When a neutral Se-on-Au antisite in Cs5AuO2Se [P4/mmm] (36-atom cell) is calculated with r2SCAN+D4, the total magnetic moment per cell is 1 μ_B and the maximum spin magnetic moment on a single atom is 0.259 μ_B. We ran HSEsol+SOC on a (110) film of Sc5GeS4 (about 12 Å thick ({210} on the underlying cubic axes), with In for the outermost Sc) and found that its WF is 4.4 eV.